Computed values

Calculations on ZnSiO₃ (R32, #155) (-1% uniaxial strain along [0001]) with GGA-PBEsol yield a unit-cell edge length a of 4.927 angstrom, a c-axis length of 12.65 angstrom, a volumetric mass density of 5.302 g cm⁻³, a mean distance to the closest neighbouring atom of 1.835 angstrom, a min. Si–1NN distance of 1.786 angstrom and a maximum first-shell Si–neighbour separation r_max of 1.842 angstrom. As measured, unstrained ZnSiO3 (ilmenite, R-3) has a density of 5.253 g/cm³ (X-ray density, powder X-ray diffraction).